Computed values

trigonal ordered Sn₀.₅Ge₀.₂₅Si₀.₂₅ [No. 156] was studied in SevenNet-0 (machine-learned potential), where its formation energy equals 0.1 eV per atom.

trigonal Ge₅Si₇ [No. 156] was studied in PW91, where its formation energy equals 0.0 eV per atom.

Within PBE+D3(BJ), monoclinic ordered TiS₁.₅Te₀.₂₅Se₀.₂₅ [No. 6] is found to have an average volume per atom of 20 Å3/atom.

Within r2SCAN meta-GGA, CoNiAu2Sn4 [P2/m] (+2% biaxial strain in the (100) plane) is found to have an average volume per atom of 20 Å3/atom.

Within DFT-LDA, monoclinic ordered Al₀.₁₂₅In₀.₁₂₅Ga₀.₇₅P₀.₂₅As₀.₇₅ [No. 8] ([100]–[010] shear strain: +1.5%) is found to have a strain-induced change in total energy of 0.737 meV atom⁻¹ and a shear stress of 0.706 GPa.

tetragonal DyNbS₄ [No. 119] (under 3 GPa) was studied in DFT (PBEsol), where its lattice constant a equals 4.977 Å, its lattice parameter c equals 10.60 Å, its crystal density equals 4.851 g/cc and its average nearest-neighbor distance equals 2.441 Å.

hexagonal NbN [No. 186] was studied in DFT (PBE) (remark: doubtful: it includes the strain energy of another functional's geometry), where its total energy with respect to the NaCl-type structure equals 201.9 meV atom⁻¹.

tetragonal CoZrP₂ [No. 129] was studied in DFT (PBE), where its elastic stiffness constant C33 equals 265.9 GPa, its elastic stiffness constant C44 equals 76.07 GPa, its Poisson's ratio (Voigt–Reuss–Hill average) equals 0.274, its polycrystalline P-wave velocity equals 6.693 km/s, its isotropic aggregate VS equals 3.736 km/s and its Debye temperature (elastic) equals 508.9 K.

rhombohedral ordered ZnIn₀.₅Ga₁.₅O₄ [No. 166] (using the Zn₂InAl₃O₈ cell parameters) was studied in SCAN, where its conduction-band effective mass equals 0.26 m0.

Within DFT (PBE), trigonal ordered Mg₀.₄Cd₀.₄Hg₀.₂Te [No. 156] is found to have a harmonic average of the effective mass of holes over crystal directions of 0.147 m0.

Within PET-OMat-S (machine-learned potential), tetragonal NbZrO₄ [No. 115] is found to have an average volume per atom of 11 Å3/atom.

rhombohedral NbSiC₂ [No. 160] was studied in PET-OMat-S (machine-learned potential) (remark: without LO-TO splitting), where its top zone-centre optical mode equals 703 1/cm.